Calculated properties

With r2SCAN+rVV10, we obtain for a parallel bilayer of CdI2-type ZnCl2 on HfS2 with its upper layer shifted 5/6 of the cell's long diagonal from AbC CaB stacking (site labels read bottom to top with capitals for anions, layers strained to one common lattice, AbC AbC stacking at 1/3) (remark: not checked against measurements) a stacking energy relative to AbC AbC of 38.10 meV per unit cell, an interlayer distance between facing atomic planes of 3.413 Å and a change in electrostatic potential from the bottom vacuum to the top vacuum of 76.8 mV.
Calculations on a HfSSe-on-HfSe2 heterobilayer at a fractional upper-layer shift of 5/6 of the long unit-cell diagonal from the AbC CaB registry, HfSSe ordered S-Hf-Se bottom to top (site labels read bottom to top with capitals for anions, layers strained to one common lattice, AbC AbC stacking at 1/3) with r2SCAN+rVV10 (remark: not checked against measurements) yield a stacking energy relative to AbC AbC of 52.87 meV per unit cell, an interlayer distance between facing atomic planes of 3.453 Å and a change in electrostatic potential from the bottom vacuum to the top vacuum of -66.8 mV.
Calculations on a parallel bilayer of CdI2 in AbC CaB stacking (registry given bottom first, anions in caps) with LDA (remark: not checked against measurements) yield a stacking energy relative to AbC AbC of 66.95 meV per unit cell and an interlayer distance between facing atomic planes of 4.077 Å.
With r2SCAN+rVV10, we obtain for a bilayer of ZrSSe (Se-Zr-S from the bottom) on SnS2 midway between AbC AbC and AbC BcA stacking (sites lettered from the bottom, anions in capitals, strained to a common lattice) (remark: not checked against measurements) a stacking energy relative to AbC AbC of 22.03 meV per unit cell, an interlayer distance between facing atomic planes of 3.209 Å and a change in electrostatic potential from the bottom vacuum to the top vacuum of 44.8 mV.
With optB86b-vdW, we obtain for a bilayer of SnSSe (S-Sn-Se from the bottom) in AbC BcA stacking (registry given bottom first, anions in caps) (remark: not checked against measurements; sensitive to the choice of valence shells) a stacking energy relative to AbC AbC of 24.45 meV per unit cell and an interlayer distance between facing atomic planes of 3.084 Å.
With rev-vdW-DF2, we obtain for a parallel heterobilayer of MgCl2 on SnS2 in the stacking midway between AbC AbC and AbC BcA (stacking written from the bottom layer up, anion sites capitalized, lattice mismatch fully accommodated by strain) (remark: not checked against measurements) a stacking energy relative to AbC AbC of 11.98 meV per unit cell, an interlayer distance between facing atomic planes of 3.201 Å and a change in electrostatic potential from the bottom vacuum to the top vacuum of 96.9 mV.